Calculated properties

With r2SCAN meta-GGA, we obtain for monoclinic In4Rb4Po3Te (Cm, No. 8) a RbInPo–RbInTe mixing energy (Cmcm endmembers as reference) of 1.236 meV/atom.
With r2SCAN meta-GGA, we obtain for monoclinic In4Rb4PoTe3 (Cm, No. 8) a RbInPo–RbInTe mixing energy (Cmcm endmembers as reference) of 1.344 meV/atom.